GaAl₄N₂P₃ in I4̄m2 was studied in hybrid DFT (HSE06), where its calculated smallest direct gap equals 0.603 eV.
Within PBEsol+D3(BJ), Ba₂Lu₂O₅ in Ima2 (+1.5% biaxial strain in the (100) plane, other dimensions held) is found to have a calculated bandgap energy of 2.3 eV.